DFT results

| compound | case | theory | effective coordination of Te atoms | d_mean(Te), bond length [Å] | effective coordination of Hf atoms | d_mean(Hf), bond length [Å] | effective coordination of Zr atoms | d_mean(Zr), bond length [Å] |
|---|---|---|---|---|---|---|---|---|
| non-polar Pbcn phase of Hf0.5Zr0.5O2 with 12.5% of the cations replaced by Te | zero stress, one Hf14Zr14Te4O64 special quasirandom structure (SQS) | r2SCAN+rVV10 | 4.8 | 2.066 | 5.9 | 2.090 | 6.0 | 2.109 |
| monoclinic Hf0.5Zr0.5O2 (P21/c) alloyed with Te at 3.12% of the metal sites | zero stress, one Zr16Hf15TeO64 special quasirandom structure (SQS) | r2SCAN+rVV10 | 4.1 | 2.033 | 6.7 | 2.129 | 6.7 | 2.141 |